Calculated properties

hydroxylated α-cristobalite SiO2(101) (single silanols, 4.9 OH/nm²), band of the O-H stretch of hydrogen-bonded OH bonded to Si (one mode per cell) at the reacting site after the step O-Hf(C5H5)(NMe2)(OH)* + H2O → O-Hf(C5H5)(OH)2* + HNMe2 (earlier: HfCp(NMe2)3 binds at O-H and loses NMe2 as HNMe2, then H2O replaces the grafted group's NMe2 with OH, releasing HNMe2), in-plane cell area of 1.6 nm² by PBEsol (remark: not checked against measurements; the product may have lower forms) => surface-normal component of the infrared intensity per cell 230 km/mol
Si(001)-2×1 with adsorbed H on all spectator sites, band of the wag of GeH2 bonded to Ge and Si (mixed with the twist of GeH2 bonded to Ge and Si; bend of SiH bonded to three Si; one mode per cell) at the reacting site after the step Ge2H6(g) → Ge2H5* + H* (at the two atoms of one dimer (bare Si and bare Si)), in-plane cell area of 2.4 nm² by r2SCAN+rVV10 (remark: not checked against measurements; the product may have lower forms) => surface-normal component of the infrared intensity per cell 25 km/mol
β-Si3N4(0001) with NH2 and NH coverages of 6.0 and 6.0 nm⁻², band of the bend of CH bonded to two C (mixed with the C-C stretch of CH bonded to two C; the 2nd highest in wavenumber of 9 such; one mode per cell) at the reacting site after the step N-H* + SiPh(OMe)3 → N-SiPh(OMe)2* + MeOH, in-plane cell area of 1.5 nm² by r2SCAN+rVV10 (remark: not checked against measurements; the product may have lower forms) => surface-normal component of the infrared intensity per cell 0.6 km/mol
bare Ru(0001), band of the C-H stretch of CH3 bonded to N (the 2nd highest in wavenumber of 3 such; one mode per cell) at the reacting site after the step SiMe3* → SiMe2* + Me* (earlier: SiMe3(NMe2) dissociates at its bond to NMe2), 1.0 nm² cell by PBEsol (remark: not checked against measurements; the product may have lower forms) => surface-normal component of the infrared intensity per cell 0.2 km/mol